RaLa3Ga4 (Pmmn, No. 59) by r²SCAN+rVV10 (remark: the magnetic order is undecided) → largest atomic magnetic moment 0.12 μB, saturation magnetic polarisation J_s 0.04 T, absolute spin polarisation at the Fermi level 0.00 %